Computed values

* ordered AlAs₀.₅Sb₀.₅ [R3m]: DFT (LDA) computed band gap 0.3 eV